First-principles data

With rVV10, we obtain for C4H6N4O3Se2 (P-1, no. 2) (-1.6% biaxial strain in the (100) plane) a computed band gap of 3.0 eV.